r²SCAN run on CaMnRuGe₂ (calcium manganese ruthenium germanide) (space group I4̄m2) finished: saturation magnetization = 0.40 T, spin polarization at E_F = -22 %
HSE06 run on Rb2Ga2O(OH)6 (space group Aea2) finished: calculated electronic band gap = 5.68 eV
r²SCAN+rVV10 run on LiAgI2Br6 (space group P-1) finished: 4d orbital population per Ag atom (occupied states) = 9.5, centroid of the occupied Ag 4d PDOS (E_VBM = 0) = -4.39 eV, 5p orbital population per I atom (occupied states) = 4.8, centroid of the occupied I 5p PDOS (E_VBM = 0) = -2.09 eV, 4p orbital population per Br atom (occupied states) = 5.3, centroid of the occupied Br 4p PDOS (E_VBM = 0) = -2.06 eV
r²SCAN+rVV10 run on Ba3EuBr4F4 (space group P4mm) finished: E_form = -3.43 eV atom⁻¹